Calculations on tetragonal CaZn$_{4}$Se$_{5}$ [No. 119] with HSE06 yield a heat of formation of -1.05 eV/atom.
With PET-OMat-S (machine-learned potential), we obtain for trigonal Al$_{3}$Ru$_{2}$ [No. 164] an average volume per atom of 15.7 Å^3/atom.
Calculations on trigonal ordered TlGaS$_{1.5}$Te$_{0.5}$ [No. 156] (at 1 GPa) with HISS yield a calculated band-gap energy of 0.92 eV.
With MACE-MPA-0 (machine-learned potential), we obtain for tetragonal MnFe$_{2}$Ru [No. 139] a B$_{0}$ of 146 GPa.
With r2SCAN, we obtain for monoclinic ordered Ba$_{1.5}$Sr$_{0.5}$AuO$_{2}$Br [No. 8] an average volume per atom of 26.1 Å^3/atom.
With rVV10, we obtain for trigonal ordered In$_{0.375}$Ga$_{0.625}$Se$_{0.625}$S$_{0.375}$ [No. 156] (-0.75% biaxial strain in the (0001) plane) a lowest optical phonon frequency at Γ (imaginary shown as negative) of 12.97 cm^-1.
With r2SCAN, we obtain for orthorhombic Al$_{3}$Ni$_{2}$ [No. 71] an average volume per atom of 13.0 Å^3/atom.
Calculations on trigonal Zr$_{2}$PdNi$_{3}$Al$_{2}$ [No. 156] with OFR2 yield an average volume per atom of 15.0 Å^3/atom.
Calculations on orthorhombic ordered In$_{0.5}$Ga$_{0.5}$As$_{0.5}$P$_{0.5}$ [No. 24] with PBEsol yield a lowest optical phonon frequency at Γ (imaginary shown as negative) of 65.60 cm^-1, an orientation-averaged phonon thermal conductivity at 300 K of 18.45 W/(m·K) and a lattice thermal conductivity (κ$_{xx}$ + κ$_{yy}$ + κ$_{zz}$)/3 at 300 K with one isotope per element of 18.55 W/(m·K).
With r²SCAN+SOC, we obtain for tetragonal ZnSiBi$_{2}$ [No. 122] an average volume per atom of 30.8 Å^3/atom.
With r2SCAN, we obtain for Heusler HfPd$_{2}$Sn an average DOS within approximately ±0.2 eV of the Fermi level of 0.373 states/eV per atom and an average band velocity magnitude at E$_{F}$ of 5.604 10⁵ m/s.
With GW (G0W0 from r²SCAN), we obtain for orthorhombic RbAuS [No. 63] (on the lattice of KAuS) a calculated band-gap energy of 3.21 eV.
With r2SCAN, we obtain for Ca3S2Se [P-3m1] a heat of formation of -2.41 eV/atom.
With r2SCAN, we obtain for rhombohedral NaTlBa$_{2}$Br$_{6}$ [No. 146] a heat of formation of -2.13 eV/atom.
With TASK, we obtain for orthorhombic PbLaNaSeTe$_{2}$ [No. 63] an orientationally averaged effective hole mass (harmonic average) of 0.687 m_0.
Calculations on trigonal Li$_{3}$YP$_{2}$ [No. 164] with r2SCAN yield an average volume per atom of 16.0 Å^3/atom.
Calculations on CaB2C2 [Pnnm] with MACE-MPA-0 (machine-learned potential) yield a B$_{0}$ of 123 GPa.
With optB86b-vdW, we obtain for orthorhombic IrAsTe [No. 31] a B$_{0}$ of 137 GPa.
Calculations on InAlO3 [P63/mmc] (at 3 GPa) with r2SCAN yield a lowest optical phonon frequency at Γ (imaginary shown as negative) of 97.50 cm^-1.
With HSE06, we obtain for PtS [P42/m] (+1.5% biaxial strain in the (001) plane, other dimensions held) a nearest-neighbor distance averaged over all atoms of 2.336 Å, a minimum first-shell coordination distance d$_{min}$ of S of 2.320 Å and a longest S–X distance (X = first-shell neighbor) of 2.372 Å.
Calculations on MgZnGeS4 [I-4] (on the lattice of CdZnGeS4) with r2SCAN yield an ε$_{s}$ of 8.0.
With HSE06, we obtain for tetragonal ordered Cd$_{0.2}$Hg$_{0.8}$Se$_{0.4}$Te$_{0.6}$ [No. 119] a heat of formation of -0.35 eV/atom.
With SevenNet-0 (machine-learned potential), we obtain for rhombohedral Zr$_{2}$GaN [No. 166] an elastic constant C$_{44}$ of 51.79 GPa, a Poisson's ratio (Hill) of 0.354, a polycrystalline P-wave velocity of 5.411 km s⁻¹, a polycrystalline transverse sound velocity of 2.574 km s⁻¹ and a Debye temperature from elastic constants of 338.4 K.
Calculations on cubic NbMnRuIr [No. 216] with HSE12s yield a calculated band-gap energy of 0.00 eV.
With HSE06, we obtain for LiCu2Ge [Fm-3m] a calculated band-gap energy of 0.00 eV.
Calculations on tetragonal AlSc$_{3}$Ru$_{2}$ [No. 123] with PET-OMat-S (machine-learned potential) yield an elastic constant C$_{44}$ of 49.27 GPa, a Poisson's ratio (Hill) of 0.301, a polycrystalline P-wave velocity of 5.523 km s⁻¹, a polycrystalline transverse sound velocity of 2.944 km s⁻¹ and a Debye temperature from elastic constants of 376.4 K.
Calculations on LaTa2Ge2 [I4/mmm] with mBEEF yield a calculated band-gap energy of 0.00 eV.
With r2SCAN, we obtain for trigonal YAgSeS [No. 156] (+1% biaxial strain in the (0001) plane, other dimensions held) (remark: without LO-TO splitting) a highest-frequency Γ mode without LO–TO splitting of 317 cm^-1.
With PBEsol, we obtain for orthorhombic Al$_{2}$BAs$_{3}$ [No. 44] an average volume per atom of 19.5 Å^3/atom.
With r2SCAN, we obtain for cubic SnC$_{7}$ [No. 215] a ρ of 5.206 g/cm^3, a nearest-neighbor distance averaged over all atoms of 1.714 Å, a unit-cell edge length a of 4.014 Å, an average bond length from C to its 4 closest atoms of 1.718 Å and an average bond length from Sn to its 4 closest atoms of 1.943 Å.
Experimentally, SnO2 (rutile, P42/mnm) has a highest zone-centre phonon of 782 cm⁻¹ (single crystal, B2g). Calculations on pyrite-type SnO$_{2}$ [No. 205] with LDA (remark: without LO-TO splitting) yield a highest-frequency Γ mode without LO–TO splitting of 638 cm^-1.
As measured, Ag2CdGeS4 (orthorhombic) has a band gap of 2.32 eV. With vdW-DF2, we obtain for tetragonal Ag$_{2}$CdGeS$_{4}$ [No. 82] a calculated band-gap energy of 0.35 eV.